r²SCAN+rVV10 gives BaSe2F10 (space group No. 15) a shear modulus of 14.1 GPa, an elastic modulus of 36.6 GPa, a Poisson's ratio ν of 0.30, a volumetric mass density of 4.46 g/cm^3, a bulk modulus of 29.1 GPa and a universal anisotropic index of 0.90.

r2SCAN meta-GGA gives Sr6TiO8 (space group No. 225) a shear modulus of 61.1 GPa, an elastic modulus of 152 GPa, a Poisson's ratio ν of 0.24, a volumetric mass density of 4.63 g/cm^3, a bulk modulus of 97.7 GPa and a universal anisotropic index of 0.04.

r2SCAN meta-GGA predicts that KCd(CO3)F (space group No. 188) has a shear modulus of 20.6 GPa, an elastic modulus of 54.4 GPa, a Poisson's ratio ν of 0.32, a volumetric mass density of 3.78 g/cm^3, a bulk modulus of 50.3 GPa and a universal anisotropic index of 0.53.

r2SCAN meta-GGA gives MgZn11Ga (space group No. 12) a shear modulus of 26.3 GPa, an elastic modulus of 71.3 GPa, a Poisson's ratio ν of 0.35, a volumetric mass density of 6.82 g/cm^3, a bulk modulus of 79.9 GPa and a universal anisotropic index of 0.32.

r2SCAN meta-GGA gives Zr2Cu (space group C2/m) a shear modulus of 31.2 GPa, an elastic modulus of 85.6 GPa, a Poisson's ratio ν of 0.37, a volumetric mass density of 6.99 g/cm^3, a bulk modulus of 108 GPa and a universal anisotropic index of 2.2.

r2SCAN meta-GGA gives Zr2Ni6Si (space group No. 12) a shear modulus of 83.8 GPa, an elastic modulus of 220 GPa, a Poisson's ratio ν of 0.32, a volumetric mass density of 8.15 g/cm^3, a bulk modulus of 199 GPa and a universal anisotropic index of 0.46.

r²SCAN+rVV10 gives AuNb2Te4 (space group No. 156) a shear modulus of 23.5 GPa, an elastic modulus of 60.7 GPa, a Poisson's ratio ν of 0.29, a volumetric mass density of 8.18 g/cm^3, a bulk modulus of 48.2 GPa and a universal anisotropic index of 0.63.

r2SCAN meta-GGA gives Ba4SrCa4 (space group No. 139) a shear modulus of 5.4 GPa, an elastic modulus of 13.9 GPa, a Poisson's ratio ν of 0.29, a volumetric mass density of 2.67 g/cm^3, a bulk modulus of 11.0 GPa and a universal anisotropic index of 6.1.

r2SCAN meta-GGA predicts that SrMg5Pd2 (space group No. 71) has a shear modulus of 20.6 GPa, an elastic modulus of 53.7 GPa, a Poisson's ratio ν of 0.30, a volumetric mass density of 3.82 g/cm^3, a bulk modulus of 45.2 GPa and a universal anisotropic index of 0.51.

In the lab, Cu2MgSnSe4 (I-42m) shows a density of 5.197 g/cm³ (tetragonal, X-ray density). r2SCAN meta-GGA predicts that stannite-type Cu2MgSnSe4 has a shear modulus of 22.2 GPa, an elastic modulus of 59.2 GPa, a Poisson's ratio ν of 0.33, a volumetric mass density of 5.06 g/cm^3, a bulk modulus of 59.4 GPa and a universal anisotropic index of 0.99.

r2SCAN meta-GGA gives SmPS (space group Pnma) a shear modulus of 52.8 GPa, an elastic modulus of 131 GPa, a Poisson's ratio ν of 0.24, a volumetric mass density of 5.58 g/cm^3, a bulk modulus of 83.3 GPa and a universal anisotropic index of 0.37.

r2SCAN meta-GGA predicts that Ba2SiO2S2 (space group No. 11) has a shear modulus of 23.3 GPa, an elastic modulus of 59.5 GPa, a Poisson's ratio ν of 0.28, a volumetric mass density of 4.28 g/cm^3, a bulk modulus of 43.6 GPa and a universal anisotropic index of 0.40.

r²SCAN+rVV10 predicts that Ag2SbTe3 (space group No. 71) has a shear modulus of 23.2 GPa, an elastic modulus of 61.9 GPa, a Poisson's ratio ν of 0.33, a volumetric mass density of 7.55 g/cm^3, a bulk modulus of 62.1 GPa and a universal anisotropic index of 0.94.

r2SCAN meta-GGA gives Cr2NiIr9 (space group No. 123) a shear modulus of 199 GPa, an elastic modulus of 492 GPa, a Poisson's ratio ν of 0.24, a volumetric mass density of 19.1 g/cm^3, a bulk modulus of 312 GPa and a universal anisotropic index of 0.29.

r2SCAN meta-GGA gives VPd6Sn (space group No. 123) a shear modulus of 69.7 GPa, an elastic modulus of 184 GPa, a Poisson's ratio ν of 0.32, a volumetric mass density of 11 g/cm^3, a bulk modulus of 174 GPa and a universal anisotropic index of 0.30.

r2SCAN meta-GGA predicts that ordered CuGaTe0.5S1.5 (space group No. 5) has a shear modulus of 35.4 GPa, an elastic modulus of 91.7 GPa, a Poisson's ratio ν of 0.30, a volumetric mass density of 4.95 g/cm^3, a bulk modulus of 74.8 GPa and a universal anisotropic index of 0.79.

r2SCAN meta-GGA gives LaPd2SbP (space group No. 129) a shear modulus of 36.8 GPa, an elastic modulus of 99.6 GPa, a Poisson's ratio ν of 0.35, a volumetric mass density of 8.16 g/cm^3, a bulk modulus of 113 GPa and a universal anisotropic index of 0.06.

r2SCAN meta-GGA predicts that BaAu4Si2 (space group No. 65) has a shear modulus of 33.0 GPa, an elastic modulus of 86.8 GPa, a Poisson's ratio ν of 0.31, a volumetric mass density of 11.4 g/cm^3, a bulk modulus of 76.9 GPa and a universal anisotropic index of 0.78.

r2SCAN meta-GGA predicts that TiTaN (space group P3m1) has a shear modulus of 133 GPa, an elastic modulus of 339 GPa, a Poisson's ratio ν of 0.27, a volumetric mass density of 10.5 g/cm^3, a bulk modulus of 249 GPa and a universal anisotropic index of 0.67.

r2SCAN meta-GGA gives Zr3P2 (space group No. 62) a shear modulus of 78.1 GPa, an elastic modulus of 199 GPa, a Poisson's ratio ν of 0.27, a volumetric mass density of 5.94 g/cm^3, a bulk modulus of 146 GPa and a universal anisotropic index of 0.30.

r²SCAN+rVV10 predicts that In2SnSe4 (space group No. 12) has a shear modulus of 21.1 GPa, an elastic modulus of 55.1 GPa, a Poisson's ratio ν of 0.30, a volumetric mass density of 5.85 g/cm^3, a bulk modulus of 46.3 GPa and a universal anisotropic index of 0.95.

r2SCAN meta-GGA gives Ti4Rh3Pt2 (space group C2/m) a shear modulus of 60.3 GPa, an elastic modulus of 164 GPa, a Poisson's ratio ν of 0.36, a volumetric mass density of 10.9 g/cm^3, a bulk modulus of 193 GPa and a universal anisotropic index of 0.98.

r2SCAN meta-GGA predicts that Zr2TiNi4As4 (space group Pm) has a shear modulus of 73.1 GPa, an elastic modulus of 188 GPa, a Poisson's ratio ν of 0.29, a volumetric mass density of 7.44 g/cm^3, a bulk modulus of 145 GPa and a universal anisotropic index of 0.10.

r2SCAN meta-GGA gives ordered Hf0.5Ti0.5Ag (space group No. 99) a shear modulus of 51.8 GPa, an elastic modulus of 136 GPa, a Poisson's ratio ν of 0.31, a volumetric mass density of 10.1 g/cm^3, a bulk modulus of 120 GPa and a universal anisotropic index of 1.4.